Simulation summary

Experiment gives Ag3CuS2 (I41/amd) a band gap of 1.05 eV (jalpaite, 298 K, direct). G₀W₀@r2SCAN, plus r2SCAN's shift by spin-orbit coupling gives Ag3CuS2 [I41/amd] (on the r2SCAN structure) a theoretical E_gap of 0.91 eV. Measurements on TiCoO3 (R-3) find a band gap of 2.25 eV. G₀W₀@r2SCAN with spin-orbit coupling predicts that TiCoO3 [No. 148] (geometry: r2SCAN+U) has a theoretical E_gap of 2.48 eV.